AsSeZr2 (space group No. 194)
functional: DFT (r2SCAN)
mass density: 6.73 g/cm3
formation energy ΔEcp relative to the most competing phases: 72 meV atom⁻¹
atomisation energy per atom: 5.56 eV atom⁻¹
N(EF): 0.40 per eV per atom

As3GaO9 (space group No. 15)
functional: r2SCAN+U
mass density: 4.10 g/cm3
formation energy ΔEcp relative to the most competing phases: 47 meV atom⁻¹

PdSn6Y2 (space group No. 65)
functional: DFT (r2SCAN)
magnetic moment per atom: 0.00 μB per atom

Se2Te (space group No. 5)
functional: r2SCAN+rVV10
mean atomic volume: 28.9 Å3/atom

GdMg6O12Sr5 (space group No. 11)
functional: hybrid DFT (HSE06)
calculated Eg: 1.08 eV

Co2Hf2Na5O24TlV6 (space group No. 5)
functional: DFT (r2SCAN)
OH* binding free energy ΔG_OH: -1.30 eV
O₂ evolution overvoltage: 1.53 V
ΔG_O* − ΔG_OH*: 1.02 eV
absolute deviation of ΔG_O − ΔG_OH from 1.6 eV: 0.58 eV

Br7Cu2H4Mg2N (space group No. 7)
functional: HSEsol
magnetic moment per atom: 0.00 μB per atom

GaTaO4 (gallium tantalate) (space group No. 60)
functional: DFT (r2SCAN)
magnetic moment per atom: 0.00 μB per atom

ZnV2O6 (zinc metavanadate) (space group No. 2)
functional: DFT (r2SCAN)
mass density: 4.36 g/cm3
formation energy ΔEcp relative to the most competing phases: 10 meV atom⁻¹
atomisation energy per atom: 5.42 eV atom⁻¹
measured: ZnV2O6 (C2): density 4350 kg/m³

La2BN3 (space group C2/m)
functional: DFT-PBEsol
mass density: 6.42 g/cm3
formation energy ΔEcp relative to the most competing phases: 181 meV atom⁻¹

Ga2S2Se2Zr (space group No. 156)
functional: hybrid DFT (HSE06)
heat of formation: -1.15 eV atom⁻¹

NiRuW2 (space group No. 59), (010) surface, spin-restricted
functional: DFT (r2SCAN)
surface energy γ: 2.80 J/m^2

Sc4AsS4 (space group R-3m)
functional: r2SCAN+rVV10
mean atomic volume: 20.4 Å3/atom

Ag2Hg2S2Se3Si (space group No. 1)
functional: DFT (LDA)
magnetic moment per atom: 0.00 μB per atom

Br2I2Na2Pd5Si (space group No. 139)
functional: r2SCAN+rVV10
heat of formation: -0.76 eV atom⁻¹

Cd2HgSe4Zn (space group No. 121)
functional: hybrid DFT (HSE06)
mean atomic volume: 27.5 Å3/atom

ThSiC2 (space group P21/c)
functional: DFT (r2SCAN)
mass density: 7.00 g/cm3
formation energy ΔEcp relative to the most competing phases: 335 meV atom⁻¹
atomisation energy per atom: 6.53 eV atom⁻¹

Al2Co3Fe (space group No. 123), (110) surface
functional: DFT (r2SCAN)
*COOH adsorption energy ΔE from r2SCAN: -1.48 eV
*HCOO adsorption energy ΔE from r2SCAN: -1.77 eV
COOH adsorption energy minus HCOO adsorption energy with the r2SCAN meta-GGA functional: 0.29 eV

Mo6Nb11O48Re (space group No. 1), (010) surface
functional: DFT (r2SCAN)
surface energy γ: 0.49 J/m^2

AlCrS4Zn (space group No. 156)
functional: DFT (r2SCAN)
remark: the magnetic order is undecided
magnetic moment per atom: 0.43 μB per atom

C26Sc6V21 (space group No. 225)
functional: DFT (r2SCAN)
heat of formation: -0.54 eV atom⁻¹

Ga2GeS12Sc4Zn (space group No. 4)
functional: DFT (r2SCAN)
mass density: 3.03 g/cm3
formation energy ΔEcp relative to the most competing phases: 32 meV atom⁻¹
atomisation energy per atom: 4.57 eV atom⁻¹

Cu2SiTe3 (space group No. 44)
functional: hybrid DFT (HSE06)
calculated minimum direct band gap: 0.21 eV
calculated band gap including spin-orbit coupling: 0.00 eV
mass density: 5.67 g/cm3
formation energy ΔEcp relative to the most competing phases: 8 meV atom⁻¹
measured: Cu2SiTe3 (cubic or tetragonal): density 5.47 g/cm³ (300 K)

Br6CsMgRb3 (space group No. 167)
functional: r2SCAN+rVV10
mass density: 3.74 g/cm3
atomisation energy per atom: 3.20 eV atom⁻¹